interstitial H in a stack of amorphous HfO2 between TiN(001) electrodes with 5.2 more O per nm², 6.1 Å from the electrode's outer plane at interface 1, in the amorphous HfO2, 8.6×10¹³ per cm² by HSE06 (remark: one site in one model; the charge is unsure) => q at EF of the electrode 1 e